First-principles data

HSE06+SOC run on BaLa2MgO5 (Immm), electrons finished: absolute Seebeck coefficient S(T = 300 K) at doping level N = 1e+18 cm⁻³ = -494 μV K⁻¹, absolute Seebeck coefficient S(T = 300 K) at doping level N = 1e+19 cm⁻³ = -298 μV K⁻¹, absolute Seebeck coefficient S(T = 300 K) at doping level N = 1e+20 cm⁻³ = -128 μV K⁻¹, absolute Seebeck coefficient S(T = 300 K) at doping level N = 1e+21 cm⁻³ = -40 μV K⁻¹
HSE06+SOC run on YZnF5 (C2/c, No. 15), CB electrons finished: absolute Seebeck coefficient S(T = 300 K) at doping level N = 1e+18 cm⁻³ = -422 μV K⁻¹, absolute Seebeck coefficient S(T = 300 K) at doping level N = 1e+19 cm⁻³ = -230 μV K⁻¹, absolute Seebeck coefficient S(T = 300 K) at doping level N = 1e+20 cm⁻³ = -77 μV K⁻¹
r²SCAN+rVV10 run on ordered CdSe0.75S0.25 (Pmn21, No. 31) finished: phonon cutoff frequency = 285 cm-1, ωLO,max at Γ = 285 cm-1, mean phonon frequency = 136 cm-1, θD (from mean phonon frequency) = 261 K, widest gap in the phonon density of states = 64 cm-1, zero-point energy (ZPE) = 25.3 meV per atom
r²SCAN run on Sr3CoN3 (P63/m), at 600 K finished: size of cubic forces relative to harmonic forces in per cent for classical thermal motion = 27, Γ_4ph as a percentage of Γ_total for heat-carrying phonons = 9, coherence contribution to lattice thermal conductivity in percent = 8